| crystal | space group | system | theory | remark | result |
|---|---|---|---|---|---|
| atomic Cl adsorbed on a free monolayer of MoSe2 | - | coverage 0.66 per nm² | r²SCAN+rVV10 | - | minimum Cl-Se distance between adsorbate Cl and surface Se 2.53 Å |
| Cu2O(100) with 5.6 bridging OH per 100 Å² (model for the native oxide on copper) | - | dicarbonyl(cyclopentadienyl)(ethyl)ruthenium adsorbed, 1.43 nm² supercell | rev-vdW-DF2//r²SCAN+rVV10 | not checked against measurements | energy change on adsorption of the intact molecule (negative if bound) -0.65 eV |
| platinum substituted for one ruthenium atom 0.2 Å beneath the CsCl-type RuSi(110) surface terminated by both ruthenium and silicon | - | - | BEEF-vdW on rescaled rev-vdW-DF2 geometries | the same calculation in rev-vdW-DF2 missed its lab check on pure metals | formation energy of substitutional Pt on the Ru site (referenced to the elemental solids) -0.18 eV; ΔE_seg (this site minus the equivalent site at 4.2 Å depth) -0.98 eV |
| pristine Ru(0001) | - | RuO4 adsorbed on a full inhibitor layer of thiophene (bound by thiophene → C4H4S*; 2.5 per nm²), less one molecule per cell,, surface cell area 1.57 nm², p = 10 Pa | transition-state theory on rev-vdW-DF2//r²SCAN+rVV10 | not checked against measurements; with estimated vibrations | log10 of the equilibrium fractional coverage of the molecular (non-dissociated) precursor state at 250 °C, ignoring its reactions 0.0 |
| free-standing cubic (P-43m) HfO2(111) slab with 8 cation layers | - | symmetry-restricted, without adsorbates | r²SCAN+rVV10 | not checked against measurements; keeps its phase only while its symmetry is held | distance between cation planes 1 and 2, counting from the side with the higher vacuum potential 2.873 Å; distance between cation planes 2 and 3, counting from the side with the higher vacuum potential 2.924 Å; distance between cation planes 3 and 4, counting from the side with the higher vacuum potential 2.920 Å; distance between cation planes 4 and 5, counting from the side with the higher vacuum potential 2.921 Å; distance between cation planes 5 and 6, counting from the side with the higher vacuum potential 2.921 Å; distance between cation planes 6 and 7, counting from the side with the higher vacuum potential 2.923 Å |
| amorphous InGaZnO4 | - | Ga atom (bonded to 4 O; 2.92 Å from the defect) at interstitial H (charge +1; as a hydroxyl; nearest metals In at 2.5 Å, In at 2.7 Å, Ga at 2.7 Å, Ga at 2.9 Å and In at 3.1 Å) | HSE06 on r²SCAN geometries | such values missed their lab check; a learned potential made the glass | ⁷¹Ga NMR quadrupolar coupling parameter C_Q 16.1 MHz |
| SrHfO3 perovskite | - | film orientation: (111), biaxial strain: +2%, SG: P21/c, axes: pseudocubic a ≤ b ≤ c, T: 0 K, single domain, constant strain | DFT (PBEsol) | not checked against measurements | effective out-of-plane k value over ±1 MV/cm 29.9; electric-field-induced polarisation normal to the film plane at 1 MV/cm 2.56 μC/cm²; stored energy density U (E = 1 MV/cm, out of plane) 1.27 J/cm³ |
| near-interfacial V_O defect with one H atom added, a-SiO2 on a-InGaZnO4 | - | in the amorphous InGaZnO4, 0.7 Å away from interface 2 | HISS | one site in one model; the glass itself may hold the carrier; the passivant doesn't stay bonded at the defect; includes a wider rearrangement of the stack; its depth differs with its charge; the same calculation in HSE06 missed its lab check | thermodynamic transition level ε(+3/+1) relative to the valence band maximum of amorphous InGaZnO4 3.51 eV |
| TaC | Fm-3m | slip by 1/6[-1-12] on (111) | PBEsol on r²SCAN geometries | not checked against measurements | unstable SFE with out-of-plane relaxation only 1735 mJ/m²; generalised stacking fault energy at complete slip, with relaxation restricted to the normal direction 651 mJ/m² |
| a-SiCN:H (39 at.% H, Si36N22C28H54) | - | one CO molecule | r²SCAN+rVV10 | not checked against measurements; the glass is a bond-switching model; for the intact gas, which may also react with the glass | binding energy at the deepest site in the host (free gas as zero, negative if bound, median across 5 cells) -0.28 eV; dissolution energy at the most favorable site including zero-point energy (referenced to the free gas, negative for binding, median across 5 cells) -0.26 eV |
| TiSi2 | Fddd | C54, lattice parameters b < a < c, under purely uniaxial tensile stress in the [011] direction | r2SCAN meta-GGA | past the first instability in r2SCAN | ρv² of the slowest elastic wave at 12.5% elongation -5.0 GPa; ρv² of the slowest elastic wave at 15% elongation -223.1 GPa |
| In-Ga-O in the amorphous phase (In:Ga at. ratio 1:1) | - | hydroxyl's H at interstitial H (charge +1) | LAK on r²SCAN geometries | such values missed their lab check, which had only other elements; a learned potential made the glass; some sites include a lasting rearrangement of the glass | unsigned quadrupolar coupling C_Q of the ²H nucleus, average of 16 sites 0.224 MHz; min. absolute ²H QCC (C_Q, 16 sites) 0.117 MHz; maximum magnitude of the ²H quadrupolar coupling constant C_Q over 16 sites 0.290 MHz; SD (1σ) of abs(C_Q) for ²H over 16 sites 0.048 MHz; size of the quadrupole coupling C_Q of ²H (mean over the 3 sites where its O is bonded to 2 In) 0.240 MHz; arithmetic mean of the ²H C_Q magnitudes at the 5 sites where the O carrying the H is bound to 2 In and 1 Ga 0.238 MHz |
| the aqueous oxidation of the In-N bond of In(OH)2(H2O)-NH2 (a cluster model of InN) by H2O2 | - | 3 further explicit waters, etchant at 1 mol/L, multistep oxidation | ωB97M-V/SMD//B3LYP-D4 | this method missed its lab check; probably too high, as this functional overestimates saddles with a long O-O bond; the metal has fewer neighbors than in many solids, so may react far more easily than its film; the metal may hold too few waters; ωB97M-V's barriers on metals are below measured ones | ΔG‡ component at 25 °C from the electronic energy in vacuum 133.3 kJ/mol; contribution of implicit solvation to the free energy of activation at 25 °C 20.0 kJ/mol; zero-point component ΔE_ZPE of the Gibbs activation energy at 25 °C -9.1 kJ/mol; thermal enthalpy component of the free energy barrier at 25 °C 1.3 kJ/mol; −TΔS contribution to ΔG‡ at 25 °C -3.2 kJ/mol |
| single Ni atom on freestanding pristine monolayer 1T-HfS2 | - | - | HSE06+rVV10 on r²SCAN+rVV10 geometries | not checked against measurements | activation energy for penetration of the sheet from the site where it lands 2.63 eV |
| bare Ir(111) | - | full inhibitor layer of aniline (bound by aniline → aniline*), 1.59 nm² cell, 1.3 molecules per nm² | r²SCAN+rVV10 | this method missed its lab check on layers' densities and losses; one more molecule would fit | mean reaction energy per molecule -2.71 eV; reaction energy for re-adsorption of the most weakly bound molecule -2.44 eV |
| a-InGaZnO (In:Ga:Zn = 4:2:3) | - | In atom (with a share of the trapped electrons; neighbours O at 2.06, 2.11, 2.22 and 2.36 Å; nearest metal In at 2.72 Å; 3.79 Å from the defect) at interstitial H (charge -1; as a hydroxyl; nearest metals Zn at 2.4 Å, Ga at 2.5 Å, Zn at 3.0 Å, In at 3.2 Å and Ga at 3.3 Å) | r²SCAN ΔSCF | not checked against measurements; a learned potential made the glass; it may ionize in a larger cell; metals trap two of the electrons, and in HSE06 such forms are almost never as stable as charge +1; includes a lasting rearrangement of the glass; without the cell's charged background, about 0.2 eV higher per unit of positive charge | In 3d chemical shift in binding energy, referenced to the average of all In sites in the defect-free film -0.50 eV |